{"formula": "Ti3SiCN", "sg": "P-3m1", "case": "neutral vacant C site, 48-atom cell", "xc": "PBEsol", "density of states within about 0.4 eV of the Fermi energy [states/eV per atom]": 0.392}
{"formula": "Ag3Cu3Al", "sg": "R3m", "case": "In substituting for Ag (site 3 of 3), 1 in 12", "xc": "HSEsol", "density of states within about 0.4 eV of the Fermi energy [states/eV per atom]": 0.236}
{"formula": "HfMnIr2", "sg": "Fm-3m", "case": "Ru incorporated on the Ir sublattice, 1 in 16", "xc": "r2SCAN", "density of states within about 0.4 eV of the Fermi energy [states/eV per atom]": 0.189, "spin polarization near EF [%]": 56.23, "cell spin magnetic moment [Bohr magnetons]": 39.39, "largest atomic spin magnetic moment [Bohr magnetons]": 4.149}
{"formula": "CuPd7Ag10", "sg": "P-1", "case": "close pair", "xc": "HSE06", "density of states within about 0.4 eV of the Fermi energy [states/eV per atom]": 0.223}
{"formula": "Sr4Fe3IrSi4", "sg": "P-4m2", "case": "neutral vacant Fe site (site 3 of 3), 24-atom cell", "xc": "LDA", "density of states within about 0.4 eV of the Fermi energy [states/eV per atom]": 0.813}
{"formula": "MnFePt2Ni4", "sg": "Pmm2", "case": "Pd incorporated on the Pt sublattice (next to 4 Mn, 6 Ni and 2 Pt), 1 in 8", "xc": "PBEsol", "density of states within about 0.4 eV of the Fermi energy [states/eV per atom]": 0.793, "spin polarization near EF [%]": -16.25, "cell spin magnetic moment [Bohr magnetons]": 38.71, "largest atomic spin magnetic moment [Bohr magnetons]": 3.482}
{"formula": "L1₂-ordered Pt3Ag", "case": "Ti incorporated on the Ag sublattice, 1 in 8", "xc": "BLYP", "density of states within about 0.4 eV of the Fermi energy [states/eV per atom]": 0.856}
{"formula": "TaNbMo2Co10Al2", "sg": "Imm2", "xc": "PBEsol", "density of states within about 0.4 eV of the Fermi energy [states/eV per atom]": 0.861, "mixing energy relative to TaMoCo5Al and NbMoCo5Al in the Amm2 structure [meV/atom]": 0.087}
{"formula": "MnCoSb", "sg": "Fm-3m", "case": "Si incorporated on the Sb sublattice (site 1 of 2), 1 in 8", "xc": "r2SCAN", "density of states within about 0.4 eV of the Fermi energy [states/eV per atom]": 0.426, "spin polarization near EF [%]": 14.35, "cell spin magnetic moment [Bohr magnetons]": 34.85, "largest atomic spin magnetic moment [Bohr magnetons]": 3.870}
{"formula": "LaPd2GeSb", "sg": "Cmme", "case": "Si incorporated on the Ge sublattice, 1 in 6", "xc": "HSE06", "density of states within about 0.4 eV of the Fermi energy [states/eV per atom]": 0.330}
{"formula": "Ta6Zn7", "sg": "R-3m", "case": "Al incorporated on the Zn sublattice (6-fold site), 14.3% Al", "xc": "MVS", "density of states within about 0.4 eV of the Fermi energy [states/eV per atom]": 0.382}
{"formula": "LaGa2Al2", "sg": "I4/mmm", "case": "Lu incorporated on the La sublattice, 1 in 9", "xc": "r2SCAN+SOC", "density of states within about 0.4 eV of the Fermi energy [states/eV per atom]": 0.418}
{"formula": "Zr4C3O", "sg": "Cmmm", "case": "F substituting for O, 1 in 4", "xc": "r2SCAN+rVV10", "density of states within about 0.4 eV of the Fermi energy [states/eV per atom]": 0.244}
{"formula": "Pd5HgSe", "sg": "P4/mmm", "case": "neutral vacant Pd site (12-fold site), 28-atom cell", "xc": "PBEsol", "density of states within about 0.4 eV of the Fermi energy [states/eV per atom]": 0.395}
{"formula": "YPdAl", "sg": "Pnma", "xc": "PBEsol", "density of states within about 0.4 eV of the Fermi energy [states/eV per atom]": 0.537}
{"formula": "ZrMoZn4", "sg": "F-43m", "case": "Nb substituting for Mo, 1 in 4", "xc": "AM05", "density of states within about 0.4 eV of the Fermi energy [states/eV per atom]": 0.749}
{"formula": "LaPdSn", "sg": "P31m", "case": "neutral Pd vacancy (next to 3 La and 6 Sn), 27-atom cell", "xc": "TM", "density of states within about 0.4 eV of the Fermi energy [states/eV per atom]": 0.496}
{"formula": "Cu8GaSiGe", "sg": "Imm2", "xc": "r2SCAN", "density of states within about 0.4 eV of the Fermi energy [states/eV per atom]": 0.261, "mixing energy relative to Cu8GaGe2 and Cu8GaSi2 in the Immm structure [meV/atom]": -0.125}
{"formula": "Ti2WIn", "sg": "P4/mmm", "case": "neutral Ti-on-In antisite, 32-atom cell", "xc": "HSE12", "density of states within about 0.4 eV of the Fermi energy [states/eV per atom]": 0.423}
{"formula": "V5S4", "sg": "I4/m", "xc": "HISS", "density of states within about 0.4 eV of the Fermi energy [states/eV per atom]": 0.356}
{"formula": "WMo3P6As2", "sg": "Cm", "case": "neutral antisite As on the Mo sublattice (site 3 of 3), 36-atom cell", "xc": "r2SCAN", "density of states within about 0.4 eV of the Fermi energy [states/eV per atom]": 0.210}
{"formula": "Sr2TiRuO6", "sg": "Fm-3m", "xc": "AM05", "density of states within about 0.4 eV of the Fermi energy [states/eV per atom]": 0.347, "spin polarization near EF [%]": -20.05, "largest atomic spin magnetic moment [Bohr magnetons]": 1.181}
{"formula": "Ni7AgB4", "sg": "Amm2", "case": "far pair", "xc": "r2SCAN", "density of states within about 0.4 eV of the Fermi energy [states/eV per atom]": 0.538, "E_int of the pair (< 0 for attraction) [eV]": -0.270}
{"formula": "Ti5CuSb2", "sg": "I4/mcm", "xc": "r2SCAN", "density of states within about 0.4 eV of the Fermi energy [states/eV per atom]": 1.055}